DFT results

transition-state theory on ωB97M-V//r2SCAN+rVV10 run on amorphous SiO2 with 4.1 OH per nm², reaction [C2H3O2]* + Mo(CO)6 → [C2H3O2]Mo(CO)5* + CO at a full inhibitor layer of acetic acid (bound by AcOH + OH* → C2H3O2* + H2O; 3.4 per nm²), 1.45 nm² cell, gas at 10 Pa (remark: not checked against measurements; from a constrained structure, not a true saddle; one patch of a glass that a learned potential made; the slab has a lower form; with estimated vibrations) finished: log10(net TOF / s⁻¹) at 150 °C, without competing reactions = -9.0, log10(net TOF / s⁻¹) at 250 °C, without competing reactions = -7.3, log10(net TOF / s⁻¹) at 350 °C, without competing reactions = -6.1
transition-state theory on optB88-vdW//r2SCAN+rVV10 run on amorphous Si3N4 with surface densities of 4.3 NH2 and 4.3 NH per nm², reaction PH2(tBu) → C4H10P* + H* (by P-H scission, with the H going to the surface's N, opening one of the surface's Si-N bonds; PH2(tBu) = (tert-butyl)phosphine), supercell area 1.16 nm², p_gas = 10 Pa (remark: r2SCAN+rVV10 missed its lab check on sticking probabilities; its edge-sharing tetrahedra may be unusually reactive; one patch of a glass that a learned potential made; the product can fall back, so it assumes a further step that takes 1 s; the slab has a lower form) finished: log10(net TOF / s⁻¹) at 150 °C, without competing reactions = -17.7, log10(net TOF / s⁻¹) at 250 °C, without competing reactions = -16.9, log10(net TOF / s⁻¹) at 350 °C, without competing reactions = -16.4, log10(net TOF / s⁻¹) at 450 °C, without competing reactions = -16.0
transition-state theory on optB88-vdW//r2SCAN+rVV10 run on bare Ru(0001) surface, reaction HfCp(NMe2)3 → Hf(C5H5)(NMe2)2* + NMe2* (HfCp(NMe2)3 = (cyclopentadienyl)tris(dimethylamido)hafnium) at a full inhibitor layer of ethanethiol (bound by EtSH → C2H5S* + ½ H2; 6.3 per nm²), supercell area 1.57 nm², p_gas = 10 Pa (remark: not checked against measurements; from a constrained structure, not a true saddle; the final products' energy is unknown; with estimated vibrations) finished: log10(net TOF / s⁻¹) at 150 °C, without competing reactions = -66.5, log10(net TOF / s⁻¹) at 250 °C, without competing reactions = -55.1, log10(net TOF / s⁻¹) at 350 °C, without competing reactions = -47.4
transition-state theory on r2SCAN+rVV10 run on amorphous Al2O3 film surface with an areal OH density of 7.2/nm², reaction OH* + BuNH2 → C4H10N* + H2O (BuNH2 = butylamine), supercell area 1.11 nm², p_gas = 10 Pa (remark: this method missed its lab check on sticking probabilities; one patch of a glass that a learned potential made; the slab has a lower form) finished: log10(net TOF / s⁻¹) at 150 °C, without competing reactions = -7.1, log10(net TOF / s⁻¹) at 250 °C, without competing reactions = -2.7, log10(net TOF / s⁻¹) at 350 °C, without competing reactions = -1.4, log10(net TOF / s⁻¹) at 450 °C, without competing reactions = -1.2
transition-state theory on optB88-vdW//r2SCAN+rVV10 run on bare W(110) surface, reaction AlMe2(OiPr) → AlC4H10O* + CH3* (AlMe2(OiPr) = isopropoxodimethylaluminium) at a full inhibitor layer of aniline (bound by aniline → C6H6N* + ½ H2; 2.0 per nm²), supercell area 1.48 nm², p_gas = 10 Pa (remark: not checked against measurements; a higher saddle may lie on the way; the product can fall back, so it assumes a further step that takes 1 s; with estimated vibrations) finished: log10(net TOF / s⁻¹) at 150 °C, without competing reactions = 0.9, log10(net TOF / s⁻¹) at 250 °C, without competing reactions = -0.7, log10(net TOF / s⁻¹) at 350 °C, without competing reactions = -3.1